* Cd4Hg2SSe5 (space group R3), neutral F interstitial, 24-atom cell, from the pure elements: r2SCAN+D3(BJ)-ATM E_form -1.84 eV